First-principles data

When a tetragonal ScRh2Si2(100) slab (space group I4/mmm) (7.9 Å thick film) is calculated with HSE06 hybrid DFT, the average DOS within approximately ±0.2 eV of the Fermi level is 0.317 states/eV per atom.
We ran vdW-DF-cx on an orthorhombic Nb3As2P(010) slab (space group Imm2) (15.2 Å thick film) and found that its average DOS within approximately ±0.2 eV of the Fermi level is 0.475 states/eV per atom.